compound  symmetry  case  functional  relative change in the (010) interplanar spacing [%]
Ni₅In₃  Cmmm  under biaxial strain of +1.6% in the (010) plane  DFT-r2SCAN  -1.893